Al2PAs (space group R3m), -1.5% biaxial strain in the (0001) plane | GFN1-xTB (tight binding) | energy relative to the unstrained cell 4.605 meV/atom | mean in-plane stress, positive in tension -2.342 GPa
TlInSeTe (space group #46), (010)-plane biaxial strain: +2%, cell clamped out of plane | PET-OMAD-S (machine-learned potential) | energy relative to the unstrained cell 4.620 meV/atom | mean in-plane stress, positive in tension 1.180 GPa
AlH3 (space group R-3c), -2% uniaxial strain along [0001] | DFT (LDA) | energy relative to the unstrained cell 1.139 meV/atom | uniaxial stress, positive in tension -2.288 GPa
ScCu₂InO₄ (space group #10), (001) biaxial strain, ε = +0.5% | revPBE | energy relative to the unstrained cell 0.380 meV/atom | mean in-plane stress, positive in tension 0.872 GPa
Mg4CuSe5 (space group I4/mmm), +0.75% biaxial strain in the (001) plane | PET-OMat-S (machine-learned potential) | energy relative to the unstrained cell 0.903 meV/atom | mean in-plane stress, positive in tension 0.942 GPa
La3Ti2AlO9 (space group P-3m1), +3% shear strain between [0001] and [11-20] | SevenNet-0 (machine-learned potential) | energy relative to the unstrained cell -2.921 meV/atom | shear stress 1.835 GPa
Be₄CuAl (space group #216), (110) biaxial strain, ε = -3% | DFT-PBE (remark: doubtful) | energy relative to the unstrained cell 18.05 meV/atom
PtPdNi₂Ge₄ (space group #6), (001) biaxial strain, ε = -2% | DFT-r2SCAN | energy relative to the unstrained cell 9.375 meV/atom | mean in-plane stress, positive in tension -4.871 GPa
ordered Cd₀.₂₅Hg₀.₂₅Zn₀.₅S (space group #156), (0001) biaxial strain, ε = +1% | Stillinger-Weber (force field) | energy relative to the unstrained cell 2.006 meV/atom | mean in-plane stress, positive in tension 1.453 GPa
ordered Hf₀.₄Zr₀.₂Ti₀.₄S₂, ultrathin sheet, uniaxial ΔL/L_0 = +0.5% along the in-plane direction orthogonal to a shortest lattice vector | SevenNet-l3i5 (machine-learned potential) | energy relative to the unstrained cell 0.184 meV/atom | uniaxial stress, positive in tension 0.317 N/m
ordered Mg₀.₅Zn₀.₅O (space group #166), (0001)-plane biaxial strain: +2%, cell clamped out of plane | DFT-PBEsol | energy relative to the unstrained cell 9.212 meV/atom | mean in-plane stress, positive in tension 7.707 GPa
LaYAl₂O₆ (space group #121), +0.5% uniaxial strain parallel to [001] | DFT-PBEsol | energy relative to the unstrained cell 0.214 meV/atom | uniaxial stress, positive in tension 1.485 GPa
ordered Hf₀.₇₅Zr₀.₂₅S₁.₅Se₀.₅ (space group #8), (100) biaxial strain, ε = +2.4% | PBE+D3(BJ) | energy relative to the unstrained cell 11.43 meV/atom | mean in-plane stress, positive in tension 3.440 GPa
Sn₂Ge₃Si₇ (space group #8), +3% uniaxial strain parallel to [001] | GFN1-xTB (tight binding) | energy relative to the unstrained cell 7.739 meV/atom | uniaxial stress, positive in tension 3.347 GPa
O3-sodium cobalt oxide (space group #166), +0.8% uniaxial strain parallel to [1-100] | vdW-DF2 | energy relative to the unstrained cell 0.518 meV/atom | uniaxial stress, positive in tension 2.047 GPa
tetragonal BaTiO3 (space group P4mm), +1.6% biaxial strain in the (100) plane | DFT-PBEsol | energy relative to the unstrained cell 4.577 meV/atom | mean in-plane stress, positive in tension 3.439 GPa